Q: What does SG4 give for Ni$_{2}$Mo$_{2}$AgCu$_{3}$ in #99?
A: The cell volume per atom is 12.8 Å^3/atom.

Q: What does DFT (PBEsol) give for Ru$_{7}$Mo$_{3}$ in #187?
A: The density is 11.87 g/cm³, the mean distance to the closest neighbouring atom is 2.658 Å, the cell length a is 2.723 Å, the c is 21.69 Å and the mean Mo-site bond distance (CN = 12) is 2.713 Å.

Q: What does r2SCAN meta-GGA give for Cu$_{2}$HgGeS$_{2}$Te$_{2}$ in #5?
A: The ΔH$_{f}$ is -0.24 eV per atom.

Task: estimate the r²SCAN0 result for HfZr$_{2}$Se$_{6}$ in #163.
Answer: calculated bandgap 1.97 eV

Task: estimate the DFT (PBEsol) result for CrGeAl$_{2}$ in #139.
Answer: D(E) averaged from about 0.4 eV below to about 0.4 eV above E$_{F}$ 0.572 states/eV per atom and largest on-site spin moment 2.051 Bohr magnetons

Task: estimate the HSE06 hybrid DFT result for Hf$_{4}$Zr$_{2}$CoBi$_{2}$ in #38.
Answer: calculated bandgap 0.00 eV

Q: What does PBEsol+U give for Mn4P2O9 in Pnma?
A: The largest on-site spin moment is 4.640 Bohr magnetons.

Task: estimate the PET-OMat-S (machine-learned potential) result for Y$_{2}$Pt$_{4}$CdGa in #164.
Answer: Hill shear modulus 35.30 GPa, isotropic Young's modulus in the Voigt–Reuss–Hill (VRH) scheme 96.37 GPa, elastic constant C$_{11}$ 174.2 GPa, elastic constant C$_{12}$ 112.1 GPa, elastic constant C$_{13}$ 86.70 GPa and elastic constant C$_{33}$ 158.6 GPa

Q: What does rVV10 give for C$_{28}$F$_{14}$S$_{2}$ in #2?
A: The lowest zone-center optical phonon frequency (negative if imaginary) is 26.30 1/cm.

Task: estimate the PET-OMat-S (machine-learned potential) result for Sn5Pb4Si3 in P3m1.
Answer: cell volume per atom 34.4 Å^3/atom

Q: What does LAK give for Cr$_{3}$Sn in #223 (lattice fixed to that of Cr$_{3}$Al)?
A: The total magnetic moment per atom is 0.00 μ_B/atom.

Task: estimate the r2SCAN meta-GGA result for IrGe$_{2}$ in #12.
Answer: D(E) averaged from about 0.2 eV below to about 0.2 eV above E$_{F}$ 0.305 states/eV per atom

Task: estimate the OFR2 result for Mn2Cu9Sb in P4/mmm (at 4.5 GPa).
Answer: D(E) averaged from about 0.4 eV below to about 0.4 eV above E$_{F}$ 0.455 states/eV per atom, spin polarisation in the vicinity of the Fermi level -39.33 % and largest on-site spin moment 3.778 Bohr magnetons

Q: What does r2SCAN meta-GGA give for Sr$_{2}$CaTi$_{3}$O$_{9}$ in #6?
A: The cell length a is 5.505 Å, the lattice parameter b is 23.21 Å, the c is 5.509 Å, the density is 4.747 g/cm³, the mean distance to the closest neighbouring atom is 2.022 Å and the conventional unit-cell parameter β is 90.12 °.

Task: estimate the r2SCAN meta-GGA result for Ir$_{2}$Co$_{2}$PtAl$_{5}$ in #12.
Answer: D(E) averaged from about 0.2 eV below to about 0.2 eV above E$_{F}$ 0.306 states/eV per atom

Q: What does PBEsol+DMFT give for Nb2W3 in R-3m?
A: The maximum long-time d-shell magnetic moment in the paramagnetic phase is 0.000 Bohr magnetons, the max. d-shell μ$_{inst}$ is 1.705 Bohr magnetons and the quasiparticle mass enhancement factor m*/m$_{b}$ is 1.037.

Task: estimate the PET-OMat-S+D3(BJ) (machine-learned potential) result for Rb$_{2}$PdH$_{6}$ in #225.
Answer: Hill shear modulus 7.32 GPa, isotropic Young's modulus in the Voigt–Reuss–Hill (VRH) scheme 19.09 GPa, elastic constant C$_{11}$ 25.53 GPa, elastic constant C$_{12}$ 11.51 GPa, elastic constant C$_{44}$ 7.54 GPa and ν (Hill average) 0.303

Task: estimate the r2SCAN meta-GGA result for Nb$_{5}$CN$_{4}$ in #166.
Answer: ΔH$_{f}$ -1.08 eV per atom

Task: estimate the PBEsol+DMFT result for CrPd$_{2}$ in #63 (remark: not the ground state).
Answer: maximum long-time d-shell magnetic moment in the paramagnetic phase 4.247 Bohr magnetons and max. d-shell μ$_{inst}$ 4.350 Bohr magnetons

Task: estimate the PBEsol+SOC result for CrFe5Zn2 in I4/mmm (remark: doubtful).
Answer: total magnetic moment per atom 0.64 μ_B/atom

Q: What does r2SCAN meta-GGA give for Mn$_{2}$FeGaN in #123?
A: The total magnetic moment per atom is 1.81 μ_B/atom.

Q: What does HSE06 hybrid DFT give for Hf$_{4}$N$_{3}$ in #12 (ε$_{biax}$ = -2% in the (001) plane)?
A: The cell volume per atom is 12.9 Å^3/atom.

Task: estimate the rVV10 result for NiNb$_{2}$S$_{4}$Se$_{2}$ in #12 (+2.4% [001]/[010] shear strain).
Answer: D(E) averaged from about 0.2 eV below to about 0.2 eV above E$_{F}$ 0.201 states/eV per atom, E$_{strained}$ − E$_{unstrained}$ 0.700 meV/atom and tangential stress 0.457 GPa

Q: What does r²SCAN+rVV10 give for Ru$_{2}$O$_{2}$BrCl$_{3}$ in #5?
A: The density is 4.649 g/cm³, the mean distance to the closest neighbouring atom is 2.127 Å, the cell length a is 5.112 Å, the lattice parameter b is 11.49 Å, the c is 5.115 Å and the conventional unit-cell parameter β is 91.19 °.

Q: What does TM give for w-aluminum nitride (+3% [1$\bar{1}$00]/[11$\bar{2}$0] shear strain)?
A: The E$_{strained}$ − E$_{unstrained}$ is 3.594 meV/atom and the tangential stress is 3.698 GPa.

Q: What does r2SCAN meta-GGA give for MgAgP in #129?
A: The density is 5.114 g/cm³, the mean distance to the closest neighbouring atom is 2.617 Å, the cell length a is 3.959 Å, the c is 6.759 Å and the mean Ag-site bond distance (CN = 12) is 2.859 Å.

Task: estimate the PET-OMat-S (machine-learned potential) result for YIrIn in #12 (remark: doubtful: it relaxed to a cell whose proportions differ from the given one's by over 8%; without LO-TO splitting).
Answer: maximum zone-center phonon frequency (no LO-TO splitting) 177 1/cm

Q: What does DFT (PBEsol) give for Rh$_{5}$Fe in #123 (pressurized to 10 GPa) (remark: not the ground state)?
A: The cell length a is 2.634 Å, the c is 10.97 Å, the density is 12.45 g/cm³, the mean distance to the closest neighbouring atom is 2.583 Å, the shortest center-to-vertex distance in the Fe coordination polyhedron is 2.532 Å and the d$_{max}$ from Fe to its first coordination shell is 2.634 Å.

Task: estimate the r2SCAN meta-GGA result for Ti$_{4}$Ru$_{2}$Fe$_{4}$Ir$_{2}$Zn$_{3}$Ga in #42 (pressurized to 6 GPa).
Answer: cell length a 8.396 Å, lattice parameter b 8.387 Å, c 11.92 Å, density 10.03 g/cm³, mean distance to the closest neighbouring atom 2.540 Å and shortest center-to-vertex distance in the Fe coordination polyhedron 2.501 Å

Q: What does r2SCAN meta-GGA give for MoNi$_{7}$ in #225?
A: The cell volume per atom is 11.1 Å^3/atom.

Task: estimate the TPSS result for Au$_{3}$AsS$_{4}$ in #31 (remark: doubtful: the gap is so narrow that the bands may be inverted).
Answer: electron effective mass m* 1.13 mₑ

Task: estimate the DFT-LDA result for MnN (manganese mononitride) in #139 (+2% biaxial strain parallel to (001), zero out-of-plane strain).
Answer: total magnetic moment per atom 0.00 μ_B/atom